compound  space group  system  measured  functional  result
Ce₂AlB₉  Cmmm  -  -  DFT (r2SCAN)  D_calc 4.80 g/cm3; energy relative to competing phases 32 meV per atom; cohesive energy of the solid 6.16 eV/atom; density of states at the Fermi energy 0.31 per eV per atom
Li2Cu5S5  P3m1  no spin  -  DFT (r2SCAN)  D_calc 4.29 g/cm3; cohesive energy of the solid 3.66 eV/atom; density of states at the Fermi energy 0.674 per eV per atom
beta-NaFeO2-type lithium thioindate  -  -  density 3.54 g/cm³ (orthorhombic)  DFT (r2SCAN)  D_calc 3.37 g/cm3; energy relative to competing phases -63 meV per atom; cohesive energy of the solid 3.61 eV/atom
BaSiH₂  Pnma  -  -  DFT (r2SCAN)  D_calc 3.80 g/cm3; cohesive energy of the solid 3.29 eV/atom; density of states at the Fermi energy 0.045 per eV per atom
NpZrF₈  I4₁22  -  -  DFT (r2SCAN)  D_calc 6.44 g/cm3; energy relative to competing phases 58 meV per atom; cohesive energy of the solid 5.67 eV/atom
NaInSnS₄  P4₁22  -  NaInSnS4 (hexagonal): density 3.102 g/cm³ (X-ray density)  DFT (r2SCAN)  D_calc 3.84 g/cm3; energy relative to competing phases 46 meV per atom; cohesive energy of the solid 3.46 eV/atom
NaYF₄ (sodium yttrium fluoride)  P1  -  NaYF4 (β, fluorite structure, Fm-3m): density 3.87 g/cm³ (298 K)  DFT (r2SCAN)  D_calc 4.33 g/cm3; energy relative to competing phases -37 meV per atom; cohesive energy of the solid 5.46 eV/atom
LiNbSe₂  P31m  -  -  r2SCAN+rVV10  D_calc 5.72 g/cm3; energy relative to competing phases 56 meV per atom; cohesive energy of the solid 4.65 eV/atom
Nb₉Rh  P4/m  -  -  DFT-PBE  D_calc 8.83 g/cm3; energy relative to competing phases -10 meV per atom; cohesive energy of the solid 6.99 eV/atom; density of states at the Fermi energy 1.01 per eV per atom
Ni₂MnTeO₆  R3  -  -  r2SCAN+U  D_calc 6.06 g/cm3; energy relative to competing phases 13 meV per atom
Ta3Sb  Pm-3n  -  -  DFT-PBE  D_calc 14.84 g/cm3; cohesive energy of the solid 6.87 eV/atom; density of states at the Fermi energy 0.31 per eV per atom
Cr₂TaWO₈  P2  -  -  DFT (r2SCAN)  D_calc 7.76 g/cm3; cohesive energy of the solid 6.35 eV/atom
Cu₃SbS₃  R-3  -  Cu3SbS3 (skinnerite, monoclinic, P21/c): density 5.07 g/cm³ (single crystal)  DFT (r2SCAN)  D_calc 4.87 g/cm3; energy relative to competing phases 103 meV per atom; cohesive energy of the solid 3.51 eV/atom
Ra₂YBiO₆  Fm-3m  -  -  r2SCAN+rVV10  D_calc 8.65 g/cm3; energy relative to competing phases -128 meV per atom; cohesive energy of the solid 5.40 eV/atom
CsLiZnS₂  I-4m2  -  -  r2SCAN+rVV10  D_calc 3.96 g/cm3; energy relative to competing phases -46 meV per atom; cohesive energy of the solid 3.40 eV/atom
Cs₃NiO₂(O₂)₂  P-1  -  -  r2SCAN+U  D_calc 4.00 g/cm3; energy relative to competing phases 17 meV per atom
CsCdSb  P6₃/mmc  -  -  DFT (r2SCAN)  D_calc 4.97 g/cm3; energy relative to competing phases -70 meV per atom; cohesive energy of the solid 1.97 eV/atom
K₃AgO  Pm-3m  -  -  r2SCAN+rVV10  D_calc 2.77 g/cm3; energy relative to competing phases 94 meV per atom; cohesive energy of the solid 2.39 eV/atom
Cu3TeS3Br  R3m  -  -  DFT (r2SCAN)  D_calc 4.98 g/cm3; cohesive energy of the solid 3.25 eV/atom
RbK₂Mn₂F₇  I4/mmm  -  -  r2SCAN+U  D_calc 3.52 g/cm3; energy relative to competing phases 0 meV per atom
Cs₂Rb₂Al₅F₁₉  P4/mmm  -  -  DFT (r2SCAN)  D_calc 3.89 g/cm3; energy relative to competing phases 44 meV per atom; cohesive energy of the solid 4.98 eV/atom
hollandite-type manganese dioxide  -  -  density 4.21 g/cm³ (α); MnO2 (phase not stated): cohesive energy 1299.1 kJ/mol (enthalpy of atomisation at 298 K)  DFT (r2SCAN)  D_calc 4.32 g/cm3; energy relative to competing phases 13 meV per atom; cohesive energy of the solid 4.96 eV/atom
BeBrF  C2/c  -  -  r2SCAN+rVV10  D_calc 2.93 g/cm3; cohesive energy of the solid 4.39 eV/atom
RbSnClF₂  Cm  -  -  rev-vdW-DF2  D_calc 3.67 g/cm3; energy relative to competing phases 39 meV per atom